Computed values

According to hybrid DFT (HSE06), the (110) face of Ca2MgAu (P4/mmm) (5.1 Å thick film) (remark: doubtful: it includes the strain energy of another functional's geometry) has a specific surface energy of 0.55 J m-2. According to hybrid DFT (HSE06), the (11-20) surface of ZrAgAl (P63/mmc) (6.8 Å film) (remark: doubtful: it includes the strain energy of another functional's geometry) has a specific surface energy of 1.62 J m-2.